Compound, Symmetry, System, Theory, Calculated Eg (direct) [eV]
GaAl2PAs2, "Imm2, #44", cell parameters taken from InAl2PAs2, HSE06@PBE, 1.768